DFT results

[B2GP-PLYP-D3(BJ)//ωB97X-D3(BJ)] gas-phase RuH₂(CO)₃ fragmentation yielding RuH₂(CO)₂ and CO (remark: not checked against measurements): ΔE_diss(0 K) = 1.71 eV
[PBE0-D3(BJ)//ωB97X-D3(BJ)] the gas-phase dissociative ionization e⁻ + MoSF4 → MoSF3⁺ + F + 2 e⁻ (remark: not checked against measurements): thermochemical threshold at 0 K = 12.89 eV
[r2SCAN+rVV10//rev-vdW-DF2] reaction Si(CH3)(N(C(CH3)(NCH(CH3)2))(CH(CH3)2))* → SiN(C(CH3)(NCH(CH3)2))(CH(CH3)2)* + CH3* on Cu(111) (remark: the same calculation in rev-vdW-DF2 missed its lab check): reaction barrier measured from the adsorbed reactant = 1.21 eV
[r2SCAN-D4//ωB97X-D3(BJ)] gaseous HfO, name: hafnium monoxide: IE_ad = 7.59 eV
[HSE06] monoclinic zirconia (space group P2₁/c, No. 14), nitrogen on the oxygen site, charge 0, spin 1/2, on the O site with 3 Zr at a mean 2.09 Å, about C1 symmetry, nucleus: O with 4 Zr at 2.16 to 2.27 Å, 2.99 Å from the atom with the most spin, mean of 2 alike (remark: this charge is never the stable one): integrated p spin density inside the atomic PAW sphere = 0.010 electrons
[optB88-vdW//rev-vdW-DF2] the reaction cyclo[C(CH2CH3)(SiI3)CHCHCHCH]* → cyclo[C(CH2CH3)(SiI2)CHCHCHCH]* + I* on Si-terminated NiSi2(111) (remark: not checked against measurements): Δ_rE for separately adsorbed species = -1.18 eV
[scalar-relativistic MP2] isolated system of one neutral lutetium atom and one neutral osmium atom, lowest state identified, atoms colliding head-on, vs. initial relative kinetic energy (remark: not checked against measurements): minimum interatomic separation R_min in a collision at 300 eV = 0.971 angstrom
[r²SCAN] defect complex of Al_In and H near the interface of amorphous Al₂O₃ on amorphous In₃GaZn₂O₈, 2.3 Å into the a-In₃GaZn₂O₈ from interface 1 (remark: one site in one model; this method missed its lab check): r(O-H) at charge +1 = 0.988 angstrom, harmonic-approximation O-H stretch wavenumber ν̃ at q = +1 = 3275 cm⁻¹, O-H stretching-mode wavenumber including anharmonicity, charge state +1 = 2958 cm⁻¹, harmonic O–D stretching frequency, charge state +1 = 2384 cm⁻¹, anharmonically corrected O-D stretch wavenumber for charge state +1 = 2218 cm⁻¹
[transition-state theory on rev-vdW-DF2//r2SCAN+rVV10] amorphous HfO2 with 6.7 OH per nm², (cyclopentadienyl)tris(dimethylamido)hafnium adsorbed on a full inhibitor layer of butanethiol (bound by BuSH + OH* → C4H9S* + H2O; 3.3 per nm²), 1.19 nm² cell (remark: not checked against measurements; one patch of a glass that a learned potential made; with estimated vibrations): log10 of the rate constant for non-dissociative desorption in s⁻¹ at 150 °C = 11.8
[r2SCAN+rVV10] rock salt Ga0.75Sc0.25N with La on 4.17% of the cation sites, stress-free, one quasi-random Ga34Sc12La2N48 cell (remark: not checked against measurements): cell length a = 4.425 angstrom
[rev-vdW-DF2] CH₃C(CH)CH* dissociation into CH₃CCH* and CH* on W(110): d_TS(C–C) of the breaking bond = 1.83 angstrom, abs(ν_imag) at the TS, rigid slab = 353 cm⁻¹, net Bader charge of the adsorbate at the transition state = -1.79 e, ΔE_ZPE‡ for the forward reaction = -0.06 eV
[ωB97X-D3(BJ)] gaseous Nb(NtBu)⁻, triplet, anion of: (tert-butylimido)niobium: ZPE = 3.422 eV